crystal & functional & remark & binding energy of the free neutral atom to the sheet (positive if bound) [eV] \\
\hline
Nb interstitial inside the layer of free-standing monolayer 2H-WS2 & HSE06 & the same atoms are lower as another defect; not checked against measurements & 0.97 \\